DFT results

crystal & symmetry & case & functional & result \\
\hline
hexagonal titanium indium carbide Ti$_{2}$InC & P6$_{3}$/mmc, no. 194 & (11$\bar{2}$0) face, 7.8 Å thick & PBE & surface energy 2.18 J/m² \\
rhombohedral manganese zirconium oxide MnZrO$_{3}$ & R3c, no. 161 & Ga replacing Mn (Ga$_{Mn}$), sublattice concentration 1/8 & PBE & substitution energy 1.40 eV \\